Computed values

1. O at the fcc Au Σ5 (210)[001] symmetric tilt GB, most stable interstitial site, one solute atom per 0.76 nm²: DFT (r2SCAN) (remark: this method missed its lab check) ΔE$_{seg}$ from a bulk Au interstitial site (negative = attractive) -0.54 eV